First-principles data

Q: What does RPBE//rev-vdW-DF2 give for the reaction 3 [AlCl3]2(g) + 1/2 [ScBr3]2(g) + 6 H2(g) → Al3Sc(s) + 3 AlBrCl2(g) + 12 HCl(g) (remark: this method missed its lab check, putting depositions too far uphill)?
A: The electronic reaction energy is 14.84 eV, the reaction free energy with each gas at 1 bar (200 °C) is 10.67 eV, the reaction free energy with each gas at 1 bar (300 °C) is 9.83 eV and the reaction free energy with each gas at 1 bar (400 °C) is 9.01 eV.

Q: What does HSE06 on r2SCAN geometries give for an In atom (bonded to 5 O; to 6 O without the defect; 2.65 Å from the defect) at an O vacancy holding one H (charge +1; as H on metal; the missing O was bonded to 3 In; nearest metals In at 2.3 Å, In at 2.7 Å, In at 2.8 Å, In at 2.8 Å and In at 3.6 Å) in amorphous In2O3 (remark: such values missed their lab check, which had only other elements; a learned potential made the glass)?
A: The quadrupole coupling C_Q of ¹¹⁵In is 319 MHz.

Q: What does r2SCAN+rVV10 give for the polar Pca2₁ phase of HfO2 with 9.38 cat.% Ce (stress-free, one quasi-random Hf29Ce3O64 cell)?
A: The density is 10.142 g/cm³ and the effective polar phonon frequency is 298 cm-1.

Task: estimate the r2SCAN+rVV10 result for tetragonal (P42/nmc) ZrO2 co-doped with 6.25 at.% Ba and 6.25 at.% Mo (cation basis) (stress-free, one quasi-random Zr28Ba2Mo2O64 cell) (remark: the tetragonal cell is distorted, and is tetragonal only on average).
Answer: volume per cation site 34.86 Å³

Q: What does r2SCAN + Landauer transport give for C at the (11-22)[1-100] symmetric tilt grain boundary in hcp Ru (interstitial, 4.23 solute atoms per nm²) (remark: this method missed its lab check on pure metals' clean boundaries; may not be converged)?
A: The specific resistance added to the clean boundary's is 0.020 fΩ m², the specific resistance is 0.412 fΩ m², the mean electron reflection probability is 40.8 % and the Landauer conductance per area is 0.9923 ×10¹⁵ S/m².

Q: What does HSE06 on r2SCAN geometries give for an O atom (bonded to 1 In and 2 Ga; 2.93 Å from the defect) at an O vacancy holding two H (charge 0; as two H on metals; the missing O was bonded to 3 Zn; nearest metals Zn at 1.6 Å, Zn at 2.1 Å, Zn at 2.3 Å, Zn at 3.1 Å and In at 3.7 Å) in a-InGaZnO4 obtained at a quenching rate of 270 K ps⁻¹ (remark: such values missed their lab check; a learned potential made the glass)?
A: The quadrupole coupling C_Q of ¹⁷O is 4.76 MHz.

Q: What does HSE06 on r2SCAN geometries give for aluminum-doped Si3Ge (P-4m2) with [Al_Ge] = 1.5×10²¹ cm⁻³ (12.5% of that sublattice) (ordered alloy, periodic array of neutral dopants, at the undoped r2SCAN lattice, no spin-orbit coupling) (remark: this method missed its lab check)?
A: The computed change in the band gap (undoped host with as many holes in jellium) is -0.002 eV, the optical effective mass (undoped host with as many holes in jellium) is 0.374 m_e and the unscreened plasma energy (undoped host with as many holes in jellium) is 2.36 eV.

Q: What does r2SCAN-D4//ωB97X-D3(BJ) give for electron-impact ion-pair formation from gas-phase CF3COF giving CF3CO⁺ and F⁻ (parent molecule: trifluoroacetyl fluoride) (remark: not checked against measurements)?
A: The thermochemical threshold energy at 0 K is 10.50 eV.

Task: estimate the rev-vdW-DF2 result for the reaction Mo((CH3)3CN)(N(CH3)2)* → Mo(N(CH3)2)* + (CH3)3CN* on Si-terminated tetragonal MoSi2(112) (remark: an earlier saddle may be higher; the saddle is mainly another motion than the bond's breaking).
Answer: Mo-C distance in the transition state (breaking bond) 2.62 Å, magnitude of the transition state's imaginary frequency (rigid slab) 31 cm-1, net Bader charge on the adsorbate in the transition state -1.56 e and zero-point correction to the forward barrier -0.05 eV

Task: estimate the PBEsol + Boltzmann transport result for L10 TiGa (P4/mmm) (remark: the same calculation in r2SCAN missed its lab check).
Answer: phonon-limited resistivity at 373 K (along a) 15.9 μΩ cm, phonon-limited resistivity at 373 K (along c) 35.8 μΩ cm and phonon-limited resistivity at 373 K (averaged over directions) 19.6 μΩ cm

Q: What does a collision-limit estimate on CCSD(T)//PBE0-D3(BJ) give for the gas-phase reaction BBr3(PH3) → BBr3 + PH3 (remark: not checked against measurements)?
A: The log10 of an upper bound on the high-pressure rate constant in s⁻¹ (200 °C) is 12.8.

Task: estimate the DD-PBE0 on HSE06 geometries result for P on Si's site next to a vacancy of Si in 4H-SiC (P63mc) (4H polytype, charge -2, spin 1/2, on the hexagonal site of Si and the quasi-cubic site of Si, about C1 symmetry).
Answer: net spin on all the C atoms 0.95 electrons, net spin on all the P atoms 0.00 electrons and net spin on all the Si atoms 0.05 electrons

Task: estimate the B2GP-PLYP-D3(BJ)//ωB97X-D3(BJ) result for the gas-phase ion-pair dissociation e⁻ + SiH2(C2H4) → SiH(C2H4)⁺ (rearranged) + H⁻ + e⁻ (remark: not checked against measurements).
Answer: thermochemical threshold energy at 0 K 10.06 eV

Task: estimate the HISS result for a Si dangling bond (backed by two Si and one O) with added SH near the interface of HfO2 on Si(001) (0.5 Å into the Si from interface 1, the upper (001) face of Si against HfO2) (remark: one site in one model; the site was built around H, so may be tight; a lower structure may be missing; the passivant also bonds to other atoms; not checked against measurements).
Answer: binding energy (positive if bound) relative to a free SH radical (charge 0 before and after) 2.99 eV, binding energy (positive if bound) relative to a free SH radical (Fermi level at the VBM of Si) 2.56 eV, binding energy (positive if bound) relative to a free SH radical (Fermi level at mid-gap of Si) 2.99 eV and binding energy (positive if bound) relative to a free SH radical (Fermi level at the CBM of Si) 2.94 eV

Task: estimate the PBEsol on rescaled r2SCAN geometries result for a pair of substitutional aluminum (replacing iridium) and interstitial carbon atoms in Ir (Fm-3m) (108-site supercell, 2.18 Å apart, sharing 4 host neighbours, C beside 5 Ir) (remark: not checked against measurements; the interaction reaches far, so further shells and periodic images may matter).
Answer: binding energy (positive if they attract) 0.019 eV

Q: What does scalar-relativistic r2SCAN give for an isolated P⁰–Cu⁰ atom pair (lowest electronic state found, spin-unrestricted)?
A: The expectation value of S² (0.2 Å apart) is 0.93, the expectation value of S² (0.25 Å apart) is 0.00, the expectation value of S² (0.3 Å apart) is 0.88, the expectation value of S² (0.35 Å apart) is 0.00, the expectation value of S² (0.4 Å apart) is 0.00 and the expectation value of S² (0.45 Å apart) is 0.00.